DFT results

AlTi2N3 (P4/nmm, tetragonal) was studied in r2SCAN, where its K0 equals 287 GPa.